Formula  Space group  Case  Method  Result
NbC  Fm-3m, No. 225  cleavage along the (111) plane, cut between atomic planes 1.29 Å apart, with C outermost on one side and Nb on the other  r2SCAN  traction (at a rigid opening of 1.05 Å) 56.7 GPa; traction (at a rigid opening of 1.4 Å) 40.4 GPa; traction (at a rigid opening of 1.9 Å) 19.8 GPa; traction (at a rigid opening of 2.6 Å) 6.41 GPa; traction (at a rigid opening of 3.6 Å) 1.41 GPa
Cu  Fm-3m, No. 225  decohesion at a (111) layer of interstitial hydrogen atoms, 4.52 H per nm² or 1 per 4 primitive cells of the plane, neutral cell, cut between atomic planes 2.06 Å apart  r2SCAN  traction (at a rigid opening of 0.25 Å) 16.7 GPa; traction (at a rigid opening of 0.45 Å) 19.7 GPa; traction (at a rigid opening of 0.65 Å) 18.4 GPa; traction (at a rigid opening of 0.9 Å) 15.0 GPa; traction (at a rigid opening of 1.4 Å) 8.56 GPa; traction (at a rigid opening of 2.2 Å) 3.08 GPa
Al  Fm-3m, No. 225  cleavage along a (111) plane doped with Ge at Al sites, 3.63 Ge per nm² or 1 per 4 primitive cells of the plane, neutral cell, cut between atomic planes 2.30 Å apart  r2SCAN  traction (at a rigid opening of 0.25 Å) 9.65 GPa; traction (at a rigid opening of 0.45 Å) 11.7 GPa; traction (at a rigid opening of 0.65 Å) 10.9 GPa; traction (at a rigid opening of 0.9 Å) 8.77 GPa; traction (at a rigid opening of 1.4 Å) 5.21 GPa; traction (at a rigid opening of 2.2 Å) 2.27 GPa
Si  Fd-3m, No. 227  cleavage along a (111) plane doped with Zn at Si sites, 1.95 Zn per nm² or 1 per 4 primitive cells of the plane, neutral cell, cut between atomic planes 2.36 Å apart  r2SCAN  traction (at a rigid opening of 2.2 Å) 2.26 GPa